Simulation summary

r2SCAN ΔSCF on r2SCAN+rVV10 geometries gives a surface Al atom (bonded to F and 3 N; 1.7 Å below the adsorbate-free surface's top heavy atom; one of 3 alike) beside intact adsorbed pyridine on AlN(0001) with 3/4 ML of F (1 ML = one per top-layer Al atom) (surface concentration Γ = 1.00 nm⁻²) (remark: its lab check passed, but had no case like this; the slab has an unscreened polarization field; a bond of the surface opens) a relaxation contribution to the Al 2p3/2 chemical shift with respect to the substrate peak of 0.39 eV.